In the lab, Al4CO4 (phase not stated) shows a formation enthalpy of -557.8 kcal/mol (298 K, critically assessed value). aluminum tetraoxycarbide (Al₄CO₄) (space group No. 4) was studied in r²SCANh, where its heat of formation equals -2.48 eV/atom.
Within r2SCAN meta-GGA, Al₅Co₄Mn (space group No. 166) is found to have a net magnetization of 0.11 μB per atom.
Within DFT (PBEsol), the (111) surface of Y2GaSn (space group P21/m) is found to have a surface energy per unit area of 1.09 J/m2.
Within r2SCAN meta-GGA, FeSi-type SnRh is found to have a modulus of rigidity of 62 GPa and a Young's modulus E of 165 GPa.
The (010) surface of InAl2P3 (space group Cc) was studied in r2SCAN meta-GGA, where its ionization potential (IP) equals 5.75 eV.
LaPdGe (space group P4/nmm) was studied in r2SCAN meta-GGA, where its net magnetization equals 0.00 μB per atom.
Ga₂BaTe₄ (space group No. 97) was studied in an optimally tuned hybrid (PBE-based), where its tuned short-range Hartree–Fock exchange fraction equals 32.1 % and its Wannier function spread (tuning orbital) equals 3.31 Å².
Within r2SCAN meta-GGA, a (111)-oriented surface of dysprosium pyrogermanate (Dy₂Ge₂O₇) (space group No. 227) (remark: may be polar) is found to have a surface energy per unit area of 1.78 J/m2.
Within r2SCAN meta-GGA, La3Al4 (space group Cmcm) is found to have a calculated density of 4.41 g/cm³, an energy above the convex hull of competing phases of 89 meV/atom, a cohesive energy Ec of 4.15 eV/atom and an electronic DOS g(EF) of 0.64 per eV per atom.
A (0001)-oriented surface of MnCdBa₂O₄ (space group No. 152) was studied in r²SCAN+U, where its surface energy per unit area equals 0.71 J/m2.
Within r2SCAN meta-GGA, the (110) surface of Cu2Nb8O21 (space group C2/m) is found to have a surface energy per unit area of 0.91 J/m2.
Within r2SCAN meta-GGA, Nb2C (space group Pnma) is found to have a cell volume per atom of 14.1 A^3/atom.
Within r2SCAN meta-GGA, Au₄Cu₆Pt₈Ru₉ (space group No. 8) is found to have a net magnetization of 0.00 μB per atom.
CdNiLa₄ (space group No. 216) was studied in r2SCAN meta-GGA, where its cell volume per atom equals 29.6 A^3/atom.
NiThO3 (space group Pnma) was studied in r²SCAN+U, where its heat of formation equals -2.97 eV/atom.
InScSe₂ (space group No. 166) was studied in r²SCAN+rVV10, where its minimum swap energy ΔE_swap over pairs of unlike atoms equals 2.33 eV.